Simulation summary

The reaction Ru(EtCp)(NC4H4) → C11H12NRu* + H* (by C-H scission; Ru(EtCp)(NC4H4) = (ethylcyclopentadienyl)(pyrrolyl)ruthenium) on bare Mo(110) (1.12 nm² cell) was studied in r2SCAN+rVV10 (remark: this method missed its lab check on barriers; the adsorbed molecule has a nearly broken bond), where its activation barrier (from the adsorbed state) equals 0.49 eV.
Within B2GP-PLYP-D3(BJ)//ωB97X-D3(BJ), the gas-phase dissociation WO(NMe2) → WO + NMe2 (remark: not checked against measurements; a ground state's spin is unsure) is found to have a bond dissociation energy at 0 K of 3.60 eV.
The reaction [CH2O]* + Ru(EtCp)2 → EtCp* + [CH2O]Ru(EtCp)* (Ru(EtCp)2 = bis(ethylcyclopentadienyl)ruthenium) at a full inhibitor layer of trimethoxy(propyl)silane (bound by Si(nPr)(OMe)3 → SiC5H13O2* + CH2O* + ½ H2; 2.0 per nm²) on bare W(110) (1.48 nm² cell) was studied in r2SCAN+rVV10 (remark: not checked against measurements; from a constrained structure, not a true saddle), where its transition-state energy (relative to the separated reactants) equals 4.85 eV and its activation barrier (from the adsorbed state) equals 5.88 eV.
Within ωB97M-V//ωB97X-D3(BJ), gas-phase fragmentation of the HfOF2⁻ anion to O⁻ and neutral HfF2 (remark: not checked against measurements; the spin-orbit correction may lower a closed shell slightly too much) is found to have a dissociation energy at 0 K of 7.12 eV.
TS1 for Si–O bond cleavage in Si(OH)2F-OSiH3 (SiO2 cluster model) by aqueous H2PO4⁻ (3 further explicit waters, etchant at 1 mol/L, associative path; at this point: Si-O forms) was studied in B3LYP-D4/C-PCM, where its Si-O distance (bond to the leaving group) equals 1.630 Å, its magnitude of the imaginary frequency equals 140 cm-1, its Si-O distance (forming bond) equals 2.321 Å and its angle between the forming bond and the bond to the leaving group equals 81 degrees.
Within RPBE//rev-vdW-DF2, the reaction SiCl2I* → SiClI* + Cl* on Mo/Si-terminated tetragonal MoSi2(110) (remark: not checked against measurements) is found to have a reaction energy (each species adsorbed separately) of -0.02 eV.
Within optB88-vdW//rev-vdW-DF2, O atom adsorbed on Ru(0001) at an O precoverage of 13.8 nm⁻² (1.02 nm² cell) (remark: the same calculation in rev-vdW-DF2 missed its lab check on clean surfaces) is found to have a formation energy (against H2O(g) and H2(g)) of 1.08 eV and a change in adsorption energy from the clean surface (positive if weaker) of 1.77 eV.
the gas-phase dissociation guan⁻ → (CH3)2CHNC(N(CH3)2)NC(CH3)2 + H⁻ (parent molecule: the neutral radical of the N,N'-diisopropyl-2-dimethylamidoguanidinato ligand) was studied in ωB97M-V//ωB97X-D3(BJ) (remark: not checked against measurements), where its dissociation energy at 0 K equals 2.36 eV.
Si at the Σ9 (221)[1-10] symmetric tilt grain boundary in fcc Rh (substituting for Rh 1.7 Å from the boundary plane, one solute atom per 0.87 nm²) was studied in DFT-r2SCAN (remark: this method missed its lab check), where its segregation energy from a substitutional site in bulk Rh (negative if bound) equals -0.04 eV.
Be on Ga's site in GaAl7N8 (Cm) (an ordered alloy) was studied in DD-RSH-CAM (remark: this method missed its lab check on levels), where its zero phonon line (electron capture at charge 0) equals 4.24 eV, its relaxation energy (electron capture at charge 0) equals 1.24 eV, its mean phonon energy (electron capture at charge 0) equals 66 meV, its lower bound on the Huang Rhys factor (electron capture at charge 0) equals 18.9, its classical barrier to nonradiative capture (electron capture at charge 0) equals 1.81 eV and its emission peak if radiative (electron capture at charge 0) equals 2.99 eV.
Within DFT (LDA), polar orthorhombic Hf0.5Zr0.5O2 (space group 29) with cation-site Sr at 3.12% and compensating O vacancies on 1.56% of the O sublattice ((001) film at +3% biaxial strain, one quasi-random Zr16Hf15SrO63 cell) (remark: not checked against measurements) is found to have a lattice constant a of 5.364 Å, a lattice constant b of 5.153 Å and a lattice constant c of 4.944 Å.
A surface Ni atom (bonded to 4 Si, and to C and Co of the adsorbate; level with the adsorbate-free surface's top heavy atom) beside intact adsorbed CoCp(CO)2 on clean (010)-oriented NiSi surface (Pnma convention, b shorter than a and c) (coverage 0.89 per nm²) was studied in PBEsol ΔSCF on r2SCAN+rVV10 geometries (remark: its lab check passed, but had no case like this; the thin slab distorts; the surface is metastable, as it has a lower form; partly dissociated, with a bond stretched by over 18%; a bond of the surface opens), where its core-level Ni 2p3/2 binding-energy shift (relative to the substrate's own line) equals -0.21 eV.
Within ωB97X-D3(BJ), gaseous GeMeF⁺ (doublet, cation of: fluoro(methyl)germanium) is found to have a zero-point energy of 1.017 eV, a lowest harmonic wavenumber of 108 cm-1 and a highest harmonic wavenumber of 3226 cm-1.
Within LAK on r2SCAN geometries, a Ga atom (bonded to 5 O; 3.33 Å from the defect) at an O vacancy holding two H (charge +2; as one H on metal and a hydroxyl; the missing O was bonded to 3 In and 1 Zn; nearest metals In at 2.0 Å, Zn at 2.1 Å, In at 2.3 Å, In at 2.7 Å and Ga at 3.1 Å) in amorphous In-Ga-Zn-O (In:Ga:Zn = 4:2:3) (remark: such values missed their lab check; a learned potential made the glass) is found to have a quadrupole coupling C_Q of ⁷¹Ga of 11.2 MHz.
A Si atom (bonded to 3 Si at 2.39 to 2.44 Å; 0.0 Å from the defect's centre; 0.2 Å into the Si from the Si/SiO2 interface at the channel's upper face) at a Si dangling bond (backed by three Si) (charge -1; 0.2 Å into the Si from the Si/SiO2 interface at the channel's upper face) in a stack of HfO2/SiO2 on Si(001) was studied in HSE06 ΔSCF (remark: atoms' shifts narrowly missed their lab check; one small model of the interface; the frozen core made Si's shifts 12% too large in test molecules), where its core-level Si 2p binding-energy shift (relative to the mean line inside the Si without the defect) equals -1.24 eV.
Within DFT (LDA), wurtzite Al0.83Sc0.17N with 4.17% Y on the cation sublattice (stress-free, one quasi-random Al38Sc8Y2N48 cell) (remark: the same calculation in r2SCAN+rVV10 missed its lab check) is found to have an optical permittivity perpendicular to c of 5.08 and an optical permittivity along c of 5.29.